Formula  Symmetry  Case  Functional  Remark  Result
CuSn4  P4/nbm  -  r2SCAN+SOC  -  formation energy from the elements 0.1 eV atom⁻¹
trigonal InAl5As2Sb4  #156  Se replacing Sb (Se_Sb) (site 3 of 4), 1 out of 12  HSE06  doubtful: it includes the strain energy of another functional's geometry  substitution energy 0.1 eV
orthorhombic La5RuSn2  #55  -  r2SCAN+D3(BJ)+SOC  doubtful: it includes the strain energy of another functional's geometry  formation energy from the elements -0.7 eV atom⁻¹
Ga2TeS  -  Zn substituting for Ga (next to 1 Ga and 3 Te) in a sheet, 1 in 18  PBEsol  -  substitution energy 0.5 eV